Crystal, System, Functional, Remark, Result
"thermal ALD of TiSi2 on Si-terminated C49-TiSi2(021) (axes a < c < b) from Ti(CH3CH(CH3)O)4, then SiH4, then H2", "doses: 10 Pa for 2 s then 100 Pa for 10 s then 100 Pa for 10 s, with 5 s purges", a mean-field microkinetic model on r²SCAN+rVV10//rev-vdW-DF2 (worse than guessing on published processes), "this model missed its lab check; growth from the precursor alone may be false; the model has no sink for the precursor's carbon, so any that stays limits growth; no growth of TiSi2, with solid SiC favoured; that may be false, as this functional puts deposition too far uphill; the precursor alone deposits more if its residues can form a compound", net Si growth per cycle (400 °C) 0.12 atoms/nm²; net Ti growth per cycle (400 °C) 0.062 atoms/nm²
"thermal ALD of ZrSi2 on Si-terminated ZrSi2(021) (axes c < a < b) from ZrCpCl3, then Si2H6", "doses: 10 Pa for 2 s then 100 Pa for 10 s, with 5 s purges", a mean-field microkinetic model on rev-vdW-DF2 (worse than guessing on published processes), "this model missed its lab check; the model has no sink for the precursor's carbon, so any that stays limits growth; no growth of ZrSi2, with solid SiC favoured; that may be false, as this functional puts deposition too far uphill", net Si growth per cycle (100 °C) 0.00 atoms/nm²; net Zr growth per cycle (100 °C) 0.00 atoms/nm²; net Si growth per cycle (200 °C) 0.00 atoms/nm²; net Zr growth per cycle (200 °C) 0.00 atoms/nm²; net Si growth per cycle (300 °C) 0.0080 atoms/nm²; net Zr growth per cycle (300 °C) 0.00 atoms/nm²